Ga6Al2P7As (P3m1), +0.75% biaxial strain in the (0001) plane
functional: PET-OMat-S (machine-learned potential)
energy relative to the unstrained cell: 1.364 meV/atom
mean in-plane stress, positive in tension: 1.337 GPa